DFT results

1. Al1 N1, neutral point defect N_Al in a sheet, 32-atom cell: LDA (remark: doubtful) net magnetic moment of the simulation cell (spin only) 0.414 μ_B, maximum local spin moment 0.074 μ_B